Simulation summary

Calculations on the (100) surface of MgAg₂GeO₄ in I4̄ (slab thickness = 12.5 Å) with TM yield an electron affinity of 5.48 eV.
With HSE06, we obtain for the (100) surface of Ba₂SbSnP in P2₁/m (slab thickness = 14.7 Å) an electron affinity of 2.38 eV.
Calculations on the (100) surface of AgZnPO₄ in I4̄ (slab thickness = 12.8 Å) with PBEsol yield an electron affinity of 5.02 eV.
Calculations on the (110) surface of K₂LiInAs₂ in Cmce (slab thickness = 9.9 Å) with r²SCAN yield an electron affinity of 2.54 eV.
Calculations on the (100) surface of Ge₉C in Imm2 (slab thickness = 3.8 Å) with vdW-DF2 yield an electron affinity of 4.48 eV.
With rVV10, we obtain for an ultrathin sheet of MnS₂O₆F₂ in P3̄ (2 ML) an electron affinity of 3.76 eV.
Calculations on the (112̄0) surface of MgCdZn₂Te₄ in P3m1 (slab thickness = 11.0 Å) with r²SCAN yield an electron affinity of 3.33 eV.
With LDA, we obtain for an ultrathin sheet of WMo₂S₆ in Cm (layer count 1) an electron affinity of 4.54 eV.
With r²SCAN, we obtain for the (100) surface of CdZn₂O₃ in I4̄m2 (slab thickness = 9.9 Å) an electron affinity of 4.87 eV.
Calculations on the (11-20) surface of SrPtO3 in R-3 (8.3 Å film) with r²SCAN yield an electron affinity of 3.65 eV.
Calculations on the (100) surface of BaAlSiF in P4/nmm (slab thickness = 12.6 Å) with r2SCAN+SOC yield an electron affinity of 3.16 eV.
Calculations on the (100) surface of Cd₃Zn₂Te₅ in I4̄m2 (slab thickness = 8.9 Å) with rev-vdW-DF2 yield an electron affinity of 3.75 eV.